compound & case & functional & remark & binding energy (positive if bound) relative to 2 separate atoms of interstitial F 3.8 Å into the amorphous SiO2 (Fermi level at the VBM of amorphous InGaZnO4) [eV] \\
\hline
an O vacancy with added 2 F near the interface of amorphous SiO2 on amorphous InGaZnO4 & 1.6 Å into the amorphous SiO2 from interface 1 & DFT-HSE06 & one site in one model; not checked against measurements & 3.28 \\